Task: estimate the r2SCAN result for tetragonal Cu1 Ti1 (P4/mmm) (in the TiGa lattice) (remark: doubtful).
Answer: arithmetic mean of the Voigt and Reuss shear moduli 43.38 GPa, VRH Young's modulus 111.9 GPa, elastic modulus C11 149.8 GPa, elastic modulus C12 39.51 GPa, elastic modulus C13 72.03 GPa and elastic modulus C33 134.4 GPa
Experimentally, unstrained Cu1 Ti1 (amorphous) has a Young's modulus of 98.6 GPa (metallic glass).

Task: estimate the optB88-vdW result for hexagonal CdTe.
Answer: arithmetic mean of the Voigt and Reuss shear moduli 10.43 GPa, VRH Young's modulus 28.72 GPa, elastic modulus C11 52.92 GPa, elastic modulus C12 35.90 GPa and elastic modulus C13 27.26 GPa
Experiment gives CdTe (F-43m) a shear modulus of 14.2 GPa. Experiment gives CdTe (cubic, F-43m) a Young's modulus of 36.52 GPa.

Q: What does PBEsol give for tetragonal O1 Sr2 Te1 (P4/mmm)?
A: The arithmetic mean of the Voigt and Reuss shear moduli is 29.52 GPa, the VRH Young's modulus is 72.73 GPa, the Γ-point frequency of the computational cell's topmost phonon branch is 216.2 cm^-1, the ν (Hill average) is 0.232, the isotropic aggregate V_P is 4.259 km s⁻¹ and the shear sound speed (polycrystalline) is 2.516 km s⁻¹.

Q: What does PBEsol give for orthorhombic Cd2 Hg1 S3 (Imm2)?
A: The arithmetic mean of the Voigt and Reuss shear moduli is 16.94 GPa, the VRH Young's modulus is 46.50 GPa, the ν (Hill average) is 0.372, the isotropic aggregate V_P is 3.803 km s⁻¹ and the shear sound speed (polycrystalline) is 1.714 km s⁻¹.